Simulation summary

crystal & space group & case & functional & remark & result \\
\hline
IGZO (InGaZnO$_{4}$) & P2/m, #10 & P dopant on an O site, Ga and Zn ordered in rows, charge +2, spin 1/2, on the O site with 2 Ga and 2 Zn at a mean 2.03 Å, about C1 symmetry, nucleus: In with 6 O at 2.06 to 2.38 Å, 3.06 Å from the atom with the most spin & PBEsol on HSE06 geometries & this charge is never the stable one & quadrupolar coupling constant C$_{Q}$ of ¹¹⁵In 202 MHz; spin density integrated over the atom's Voronoi cell 0.008 electrons \\
bixbyite indium(III) oxide & Ia-3, #206 & F dopant on an O site next to a missing In atom, charge -1, spin 1/2, on the In site with 6 O at a mean 2.19 Å, about C1 symmetry, nucleus: In with 6 O at 2.08 to 2.22 Å, 2.17 Å from the atom with the most spin & HSE06 & this charge is never the stable one & quadrupolar coupling constant C$_{Q}$ of ¹¹⁵In -178 MHz; η 0.31; spin density integrated over the atom's Voronoi cell -0.008 electrons; local s-channel spin population (PAW-sphere projection) -0.004 electrons; atomic p spin population ρ$_{p}$ (PAW sphere) -0.007 electrons; N$_{d}$↑ − N$_{d}$↓ in the atom's PAW sphere -0.001 electrons \\